## Pt$_{2}$Se$_{3}$S (space group #164)
r²SCAN+rVV10 results
remark: doubtful: it includes the strain energy of another functional's geometry
energy of mixing from PtSe2 and PtS2 in the P-3m1 structure: 4.231 meV/atom

## Pt$_{2}$SeS$_{3}$ (space group #164)
r²SCAN+rVV10 results
remark: doubtful: it includes the strain energy of another functional's geometry
energy of mixing from PtSe2 and PtS2 in the P-3m1 structure: 2.873 meV/atom